Simulation summary

ordered Hf0.25Ti0.75Zn [I4/mmm, #139] by r2SCAN meta-GGA (remark: doubtful: the cell and its end members may not have kept one structure) -> formation energy referenced to the P4/mmm phases of TiZn and HfZn 57.90 meV/atom